layered hexagonal GaN co-doped with 8.33 cat% Mg and 8.33 cat% Hf, held flat (Ga40Mg4Hf4N48 SQS supercell, one configuration, coherent with wurtzite (0001) at +2% biaxial strain) was studied in GGA-PBEsol (remark: not checked against measurements), where its energy above the wurtzite film equals 325.1 meV per formula unit.

layered hexagonal (held flat) AlN with Mg on 8.33% of the cation sites and Ti on 8.33% of the cation sites (clamped to the wurtzite phase's (0001) plane at +2% biaxial strain, one quasi-random Al40Mg4Ti4N48 cell) was studied in HSE06 on r²SCAN+rVV10 geometries (remark: not checked against measurements), where its energy above the wurtzite film equals 182.2 meV per formula unit.

Within LDA, layered hexagonal AlN co-doped with 16.7 cat% Ca and 16.7 cat% Si, held flat (Al32Ca8Si8N48 SQS supercell, one configuration, coherent with wurtzite (0001) at +1% biaxial strain) (remark: not checked against measurements) is found to have an energy above the wurtzite film of 381.3 meV per formula unit.

Within LDA, layered hexagonal AlN co-doped with 16.7 cat% Zn and 16.7 cat% Ti, held flat (Al32Zn8Ti8N48 SQS supercell, one configuration, coherent with wurtzite (0001) at +3% biaxial strain) (remark: not checked against measurements) is found to have an energy above the wurtzite film of 109.9 meV per formula unit.